Compound & Space group & Case & Functional & Room-temperature resistivity [micro-ohm cm] \\
\hline
orthorhombic vanadium molybdenum silicide V₃MoSi₂ & Fmm2 & - & GGA-PBEsol & 61.6 \\
rhombohedral calcium palladium zinc germanide CaPdZnGe & R3m & - & r²SCAN & 37.2 \\
orthorhombic Hf-Pd compound HfPd₂ & Fddd & - & r²SCAN & 15.1 \\
hexagonal Zr₄CdSiC₂ & P6̄m2 & fixed Zr₄InSiC₂ cell & GGA-PBEsol & 50.3 \\
tetragonal calcium aluminum silicide CaAlSi & I4₁md & - & GGA-PBEsol & 101.5 \\
Y2CuPt & Fm-3m & - & GGA-PBEsol & 20.6 \\
orthorhombic Hf₃NbCN₃ & Pmm2 & - & GGA-PBEsol & 24.9 \\
tetragonal Ni-Ag-Al compound Ni₄AgAl₅ & P4/mmm & - & r²SCAN & 7.3 \\
Ti3HfC3N & Amm2 & - & r²SCAN & 15.6 \\
cubic lithium rhodium germanide LiRh₂Ge & Fm3̄m & - & r²SCAN & 3.5 \\
tetragonal Ru-Ni compound Ru₂Ni & I4/mmm & - & r²SCAN & 12.2 \\
hexagonal Nb₄InC₂O & P6̄m2 & - & r²SCAN & 46.1 \\